Simulation summary

According to r2SCAN+rVV10, a neutral Rh vacancy in RhCo2Pt (P4/mmm) (32-atom cell, from the pure elements) (remark: doubtful: it includes the strain energy of another functional's geometry) has an E_form of 2.0 eV.
At the HSE06 hybrid DFT level, tetragonal NiIr3Si2 (P-4m2) shows a D(E) averaged from about 0.4 eV below to about 0.4 eV above EF of 0.407 states/eV per atom.
According to DFT (PBEsol), TaV2 (P63/mmc) has a D(E) averaged from about 0.4 eV below to about 0.4 eV above EF of 0.971 states/eV per atom.
According to HSE06 hybrid DFT, tetragonal ScGeSe (P4/nmm) has a D(E) averaged from about 0.4 eV below to about 0.4 eV above EF of 0.265 states/eV per atom.
According to SevenNet-l3i5 (machine-learned potential), Zn substituting for Pt in Rh7Pt (Fm-3m) (1 in 4) has a substitution energy E_sub of -0.6 eV.
According to WC, a Si atom occupying a Ni lattice site (site 2 of 2) in rhombohedral Ni4CaO8 (R-3m) (on 1 of 8 sublattice sites) (remark: doubtful: it includes the strain energy of another functional's geometry) has a substitution energy E_sub of -5.6 eV.
According to r2SCAN meta-GGA, the (010) surface of monoclinic AcCN2F (P21/m) (d_slab = 8.2 Å) has an avg. NN distance rNN of 1.709 Å, a slab thickness between the outermost nuclei of 6.385 Å and a shortest interatomic distance of 1.225 Å.
According to HSE06 hybrid DFT, the (001) surface of orthorhombic RhZrMg (Pnma) (d_slab = 12.2 Å) has a vacuum work function of 3.4 eV.
At the rev-vdW-DF2 level, a Bi atom occupying a Sb lattice site (next to 2 Au and 3 Se) in monoclinic AuSb3Se3 (P21/m) (on 1 of 12 sublattice sites) shows a D(E) averaged from about 0.4 eV below to about 0.4 eV above EF of 0.367 states/eV per atom.
At the r2SCAN meta-GGA level, tetragonal Ni2NbTiSi4 (P4mm) shows a D(E) averaged from about 0.4 eV below to about 0.4 eV above EF of 0.626 states/eV per atom.
At the HSEsol level, Ag3VS3Se (R3m) shows a computed band-gap energy of 1.7 eV.
According to WC, monoclinic ordered ZnTe0.25S0.25Se0.5 (Pm) has a volume per atom of 23 Å³/atom.